Simulation summary

With rev-vdW-DF2, we obtain for adsorbed NH3 on Ru(0001) bearing 1.3 preadsorbed 1,1,1,5,5,5-hexafluoroacetylacetonate (hfac) groups per nm² (1.59 nm² cell, hfac: hexafluoroacetylacetonate) (remark: this method missed its lab check on clean surfaces; the clean surface's cell may differ in width) an adsorption energy penalty vs. the clean surface (positive = weaker binding) of -0.46 eV. Calculations on SiH3SiH2SiH2* on TaSi2(10-12) (Si-terminated) with 7.9 Br per nm² pre-adsorbed (A = 1.53 nm²) with optB88-vdW//rev-vdW-DF2 (remark: the same calculation in rev-vdW-DF2 missed its lab check on clean surfaces; the surface itself rearranges; the layer rearranges into a higher form than its reference, and a lower one may exist; an adsorbed state may be short-lived; the layer has a lower arrangement that the search missed; may include a further rebuilding of the surface) yield an adsorption energy penalty vs. the clean surface (positive = weaker binding) of 1.30 eV.